We ran r2SCAN+rVV10 on an isolated TiO2(001) slab of 6 cation layers cleaved from bulk anatase (I41/amd) (at -2% biaxial strain, bare) (remark: not checked against measurements; these methods wrongly put other TiO2 phases below rutile) and found that its energy relative to the bulk rutile (P42/mnm) phase without strain is 384.0 meV per cation and its energy of the equally strained crystal that it was cut from relative to the bulk rutile (P42/mnm) phase without strain is 20.7 meV per cation.